DFT results

| formula | space group | theory | ΔE_mix vs. P4/mmm La2AsSb and P4/mmm La2AsP [meV atom⁻¹] |
|---|---|---|---|
| La4As2SbP | P4/mmm | PET-MAD-S 1.6 (machine-learned potential) | 25.91 |